Calculated properties

ZrVO4 in P2/c / r2SCAN+U / mean force-constant self-term for Zr: 303 N/m / mean force-constant self-term for V: 392 N/m / mean force-constant self-term for O: 228 N/m
MnGa2WO8 in Cmmm / r2SCAN+U / rms displacement u_rms of Mn along [100] at T = 298 K: 0.050 Å / rms vibrational amplitude of Mn in the b direction at 298 K: 0.066 Å / rms vibrational amplitude of manganese in the c direction at 298 K: 0.052 Å / rms displacement u_rms of Ga along [100] at T = 298 K: 0.059 Å / rms vibrational amplitude of Ga in the b direction at 298 K: 0.097 Å / rms vibrational amplitude of gallium in the c direction at 298 K: 0.051 Å
Ba3Y2WO9 in P-3m1, holes / HSE06 with spin–orbit coupling / highest power factor normalised by the relaxation time at 300 K: 18 ×10¹⁰ W/(m K² s) / highest power factor normalised by the relaxation time at 600 K: 39 ×10¹⁰ W/(m K² s) / highest power factor normalised by the relaxation time at 900 K: 50 ×10¹⁰ W/(m K² s)
Na6Be8O11 in P-1, hole carriers / r2SCAN with spin–orbit coupling / highest power factor normalised by the relaxation time at 300 K: 11 ×10¹⁰ W/(m K² s) / highest power factor normalised by the relaxation time at 600 K: 12 ×10¹⁰ W/(m K² s) / highest power factor normalised by the relaxation time at 900 K: 11 ×10¹⁰ W/(m K² s)
K2Sn(OH)6 in R-3 / r²SCAN / ion-clamped dielectric constant: 2.61 / ionic dielectric constant ε_ion: 3.85 / index of refraction: 1.62 / optical anisotropy Δn: 0.026 / normal-incidence reflectivity from ε∞: 0.055 / optical polarizability: 13.0 Å³ per formula unit
ordered Sn0.875Ge0.125O2 in Immm / r²SCAN / compliance coefficient S11 (0 K): 2.87 1/TPa / compliance coefficient S22 (0 K): 2.74 1/TPa / compliance coefficient S33 (0 K): 2.98 1/TPa / compliance coefficient S12 (0 K): 0.34 1/TPa / compliance coefficient S13 (0 K): -1.14 1/TPa / compliance coefficient S23 (0 K): -0.98 1/TPa
SmCuPb in P63mc / r2SCAN with spin–orbit coupling (remark: The undoped crystal's own electrons and holes change the coefficient by 10 μV/K or more up to 10²⁰ per cm³ at 300 K, up to 10²⁰ at 600 K and up to 10²¹ at 900 K, and the second set's often at heavier doping and lower temperature too. Those values, of which some even have their sign reversed, hang on the overlap, and on giving electrons and holes the same relaxation time. r2SCAN can close a real gap. In the DFT code and without spin-orbit coupling, HSE06 gives these bands no gap) / S (undoped, 300 K): -20 μV/K / S (undoped, 600 K): -31 μV/K / S (undoped, 900 K): -36 μV/K
L10 VPt, at 300 K / r²SCAN / median heat-carrier speed in the most thermally conductive direction: 2.2 km/s / median τ of heat-carrying phonons along the κ_max direction: 11 ps
ordered Mg0.5Cd0.5Te in Pmc21 / r2SCAN+rVV10 / theoretical energy gap of the non-polar reference: 0.40 eV
MgAl2Si6O16 in P1, holes / HSE06 with spin–orbit coupling (remark: The holes are so heavy that they may hop rather than move in bands, which the calculation assumes) / highest power factor normalised by the relaxation time at 300 K: 2.8 ×10¹⁰ W/(m K² s) / highest power factor normalised by the relaxation time at 600 K: 2.8 ×10¹⁰ W/(m K² s) / highest power factor normalised by the relaxation time at 900 K: 3.0 ×10¹⁰ W/(m K² s)
Ba2YNbO6 in I4/m, hole carriers / HSE06 with spin–orbit coupling / Seebeck coefficient at 600 K and a carrier concentration of 1e+18 cm⁻³: 827 μV/K / Seebeck coefficient at 600 K and a carrier concentration of 1e+19 cm⁻³: 629 μV/K / Seebeck coefficient at 600 K and a carrier concentration of 1e+20 cm⁻³: 431 μV/K / Seebeck coefficient at 600 K and a carrier concentration of 1e+21 cm⁻³: 233 μV/K
BaTe2F10 in C2/c / r2SCAN+rVV10 / rms displacement u_rms of Ba along [100] at T = 298 K: 0.131 Å / rms vibrational amplitude of Ba in the b direction at 298 K: 0.103 Å / rms vibrational amplitude of barium in the c direction at 298 K: 0.126 Å / rms displacement u_rms of Te along [100] at T = 298 K: 0.115 Å / rms vibrational amplitude of Te in the b direction at 298 K: 0.112 Å / rms vibrational amplitude of tellurium in the c direction at 298 K: 0.128 Å
Ag2CuF6 in P21/c, at 300 K / r²SCAN / lattice thermal conductivity along the a axis: 1.8 W/(m·K) / b-direction phonon thermal conductivity kph: 1.7 W/(m·K) / lattice part of the thermal conductivity along c: 1.7 W/(m·K)
SrZn2WN4 in I-42m, hole carriers / r2SCAN with spin–orbit coupling / highest power factor normalised by the relaxation time at 300 K: 17 ×10¹⁰ W/(m K² s) / highest power factor normalised by the relaxation time at 600 K: 54 ×10¹⁰ W/(m K² s) / highest power factor normalised by the relaxation time at 900 K: 77 ×10¹⁰ W/(m K² s)
FeGeMoO6 in P42nm / r2SCAN+U / centroid of the Fe-projected phonon DOS: 243 cm-1 / centroid of the Ge-projected phonon DOS: 265 cm-1 / centroid of the Mo-projected phonon DOS: 256 cm-1 / centroid of the O-projected phonon DOS: 476 cm-1
HI in C2/c / r2SCAN+rVV10 / 1D u_rms(H) at 0 K: 0.198 Å / 1D u_rms(I) at 0 K: 0.059 Å